First-principles data

GGA-PBE predicts that HfZr2TiO8 (space group Cm) (at 4 GPa) has a cell volume per atom of 13.5 Å^3/atom. GGA-PBE predicts that Zn2SSe (space group R3m) (ε = +2.25% along [1-100], all other strain components zero) has an average distance from each atom to its closest neighbor of 2.400 Å, a min. Zn–1NN distance of 2.364 Å and a maximum distance from Zn to its first-shell neighbors of 2.490 Å.